DFT results

crystal & space group & case & theory & result \\
\hline
Ca$_{2}$N$_{3}$V & C2/c & under biaxial strain of +1.5% in the (001) plane & DFT-PBEsol & lowest zone-center optical phonon frequency (negative if imaginary) 78.22 cm-1; average high-frequency dielectric constant 7.024; directionally averaged long-wavelength refractive index 2.650 \\
barium aluminum tantalate & P4/mmm & - & SevenNet-l3i5 (machine-learned potential) & lowest zone-center optical phonon frequency (negative if imaginary) 91.81 cm-1 \\
cobalt aluminide & P$\bar{6}$m2 & - & PET-OMat-S (machine-learned potential) & lowest zone-center optical phonon frequency (negative if imaginary) 228.0 cm-1 \\
PbCaO2 & Pmma & - & revPBE & lowest zone-center optical phonon frequency (negative if imaginary) 73.30 cm-1 \\
Cs2SnBr6 & Fm-3m & - & DFT-r2SCAN & lowest zone-center optical phonon frequency (negative if imaginary) 32.67 cm-1 \\
SnBiSbTe4 & R3m & - & DFT (LDA) & lowest zone-center optical phonon frequency (negative if imaginary) 23.93 cm-1 \\
RuCoCu2 & Fm-3m & - & SevenNet-l3i5 (machine-learned potential) & lowest zone-center optical phonon frequency (negative if imaginary) 154.4 cm-1 \\
arsenic triiodide & P6$_{3}$ & same cell size and shape as PI$_{3}$ & rev-vdW-DF2 & lowest zone-center optical phonon frequency (negative if imaginary) 35.21 cm-1 \\